Simulation summary

tetragonal BaTiO3(001) thin film (space group P4mm) with palladium (001) top and bottom electrodes shorted together, abrupt interfaces, fcc Pd strained to match a single-domain film of 16 cation planes, TiO2-terminated below and BaO-terminated above, Pup state formed spontaneously from P_down by PBEsol on r2SCAN+rVV10 geometries (remark: the same calculation in HSE06 missed its lab check) -> electron Schottky barrier height with polarization pointing away from the interface 0.43 eV, Schottky barrier for electrons ΦBn (P toward the contact) 0.58 eV, EF − EV at the interface that the polarisation points away from 1.40 eV, depth of the valence-band maximum below the electrode Fermi level (P toward the interface) 1.24 eV
zincblende SiGe, Pd on the Si site (Pd_Si), chemically ordered alloy, total spin moment of 1 μ_B in the -1 charge state and 0 μ_B in the -2 charge state by DFT-HSE06 (remark: the spin is unsure) -> double acceptor level (-/2-) above Ev 1.05 eV, double acceptor level (-/2-) below Ec 0.04 eV
(20-25) TB in WC-type TaN by RPBE (remark: not checked against measurements) -> grain boundary energy 1.856 J m-2
borosilicate glass (Si30B8O72 model, Si:B = 15:4), reaction B-O + HF → B-F + H-O of one molecule with one B-O bond, at one 1.37 Å bond picked for a low transition state, with the attacked B bonded to 3 O, and the leaving O to 1 B and 1 Si at an angle of 125° to the bond, before the molecule comes by r2SCAN+rVV10 (remark: the glass is a bond-switching model) -> net atomic charge on the attacked B (Bader) 2.42 e, Bader charge of the leaving oxygen -1.63 e
phosphosilicate glass with one P to eight Si (modelled as Si32P4O74), one CH4 molecule, at one cell's lowest site, centred 3.19 Å from the nearest atom of the undisturbed glass, closest contact H to O 2.63 Å by PBE0-D3(BJ) on r2SCAN+rVV10 geometries (remark: not checked against measurements; the glass is a bond-switching model) -> binding energy of the dissolved species in the host (free gas as zero, negative if bound) -0.35 eV
Ti2N (space group P42/mnm, No. 136), Mo interstitial (Mo_i) by DFT-r2SCAN -> magnetic moment on the Mo atom 0.0 Bohr magnetons, relaxation volume ΔV_rel 14.1 Å3, nearest Mo–Ti separation 2.16 angstrom, nearest Mo–N separation 2.30 angstrom
unmodified (-111) face of monoclinic-phase HfO2, ligand transfer O* + Hacac → O-H* + acac*, which hands acac to a top Hf atom (originally bonded to 6 O), surface unit cell of 1.31 nm² by RPBE//r2SCAN+rVV10 (remark: not checked against measurements) -> initial-state adsorption energy E_ads (negative values indicate binding) -0.01 eV, reaction energy from the separated reactants to the product -0.59 eV, reaction energy (from the separated reactants to the product, in the surface's lowest form found) -0.90 eV
Ru (space group P63/mmc, No. 194), randomly located boron interstitial defects (B_i), concentration of 6.2 per 100 host sites by DFT-PBEsol -> typical B–B NN distance 3.29 angstrom, typical shortest B–Ru distance for each B atom 2.01 angstrom, typical Ru–Ru NN distance 2.59 angstrom
the gas-phase reaction InF2(OH) → InF(OH) + F by CCSD(T)//PBE0-D3(BJ) (remark: not checked against measurements) -> bond dissociation energy at 298 K (as an enthalpy) 435.0 kJ/mol
bcc Mo asymmetric Σ27 35.4° (1 -4 1)/(-11 -4 5) grain boundary with interstitial C, site no. 64 of 67 in order of increasing energy from a machine-learning potential, 0.79 solutes per nm² by r2SCAN + Landauer transport (remark: this method missed its lab check on pure metals' clean boundaries) -> additional specific resistance due to the solute 0.037 fΩ m², RA 0.982 fΩ m², average reflection probability R for electrons incident from the (1 -4 1) grain 54.8 %, average reflection probability R for electrons incident from the (-11 -4 5) grain 54.1 %, area-normalised Landauer conductance, G/A 0.5550 ×10¹⁵ S/m²
RuSi (space group Pm-3m, No. 221), Ru lattice sites left vacant at random, 11.8 defects per 100 lattice sites, i.e. 24% of the Ru sublattice by DFT-PBEsol -> d_min(Ru–Ru) 2.78 angstrom, shortest Ru–Si distance 2.30 angstrom, d_min(Si–Si) 2.43 angstrom
thermal-mode ALD of TaSi2, step 1 TaF5, step 2 SiH3CH3, on the Si-terminated TaSi2(10-12) growth surface, doses: 10 Pa for 2 s then 100 Pa for 10 s, with 5 s purges by a mean-field microkinetic model on rev-vdW-DF2 (worse than guessing on published processes) (remark: this model missed its lab check; some by-products' volatility is assumed; saturation is unsure, as dense layers rebuild the surface; no growth of TaSi2, with solid SiC favoured; that may be false, as this functional puts deposition too far uphill; not yet steady) -> net Si GPC at 400 °C 0.00 atoms/nm², net Ta GPC at 400 °C 0.00 atoms/nm²